r2SCAN meta-GGA run on GaAl5PAs5 [P3m1], +2.4% biaxial strain in the (0001) plane, other dimensions held finished: strain energy = 14.97 meV per atom, average of the two in-plane principal stresses (tension taken as positive) = 4.222 GPa